When the gas-phase dissociative ionization e⁻ + WOI → WI + O⁺ + 2 e⁻ is calculated with CCSD(T)//ωB97X-D3(BJ) (remark: not checked against measurements; a large triples correction), the thermodynamic energy threshold E_thr at 0 K is 21.04 eV.